{"compound": "TaWSSe3", "space_group": "P-3m1", "system": "neutral Cu interstitial, 36-atom cell, from the pure elements", "method": "rVV10", "defect formation enthalpy ΔH_f [eV]": 0.9}
{"compound": "tetragonal Ta2WCo9", "space_group": "P4/mmm", "system": "neutral vacancy on the tantalum sublattice (V_Ta), vs. pure elements, 48 atoms/cell", "method": "r²SCAN", "remark": "doubtful: the cells may be in different spin or electronic states, so their differences needn't come from the stated change", "defect formation enthalpy ΔH_f [eV]": 2.1}
{"compound": "tetragonal Zr2PtGe2", "space_group": "P4/mbm", "system": "neutral vacancy on the zirconium sublattice (V_Zr), vs. pure elements, 30 atoms/cell", "method": "vdW-DF-cx", "remark": "doubtful: it includes the strain energy of another functional's geometry", "defect formation enthalpy ΔH_f [eV]": 2.1}
{"compound": "La2Pt4ZnGa3", "space_group": "P-4m2", "system": "neutral La-on-Ga antisite (5-fold site), 30-atom cell, from the pure elements", "method": "PBEsol", "defect formation enthalpy ΔH_f [eV]": 1.7}